Compound & Space group & System & Method & Result \\
\hline
monoclinic Hf1 O4 Sn1 & Pc & - & r2SCAN & shear modulus G 83 GPa; E-modulus 216 GPa \\
Nd4Ga2O9 & P21/c & - & HSE06 & average volume per atom 15.6 Å³ per atom \\
Hf2Ti2Al3 & P6/mmm & - & r2SCAN & direction-averaged CLTE at 300 K (full QHA with r2SCAN) 8.2 10⁻⁶/K; proportion of the positive part of the thermal expansion coefficient α at 300 K cancelled by phonons with Grüneisen parameter γ < 0, from the r2SCAN functional 0.00 % \\
orthorhombic K4 Pd2 Po1 S1 Se2 & Pmm2 & - & vdW-DF-cx & total magnetic moment per atom 0.00 μB/atom \\
Heusler Ru₂ZrSn & - & - & r²SCAN+rVV10 & formation energy per atom -0.68 eV/atom \\
rhombohedral Nb1 O3 Rb1 & R3m & ISPIN = 1 & r²SCAN+rVV10 & formation energy per atom -2.77 eV/atom \\
orthorhombic Mg2 S4 Ti1 & Cmmm & - & rev-vdW-DF2 & formation energy per atom -1.44 eV/atom \\
tetragonal Ga1 Lu3 Se2 & I4/mmm & - & r2SCAN & ρ(300 K) for 8 nm × 8 nm wire from r2SCAN 49.9 μΩ cm \\